First-principles data

According to WC, BeTe (F-43m, #216) (+0.5% isotropic strain within the (111) plane) has a theoretical minimum vertical band gap of 3.496 eV. Experimentally, unstrained BeTe (zinc blende, F-43m) has a smallest direct gap of 4.1 eV (300 K, optical reflection).